compound, system, theory, remark, isotropic hyperfine coupling constant of ¹⁷⁷Hf [MHz], axial part (A∥ − A_iso)/2 of the ¹⁷⁷Hf hyperfine tensor [MHz]
monoclinic HfO2, "fluorine–fluorine complex (F_O–F_i), charge +1, spin 1/2, on the O site with 3 Hf at a mean 2.08 Å, about C1 symmetry, nucleus: Hf with 7 O at 2.04 to 2.24 Å, 4.24 Å from the atom with the most spin", PBEsol on HSE06 geometries, "a lower, rearranged state exists; the isotropic part lacks core polarization", 10.2, 3.32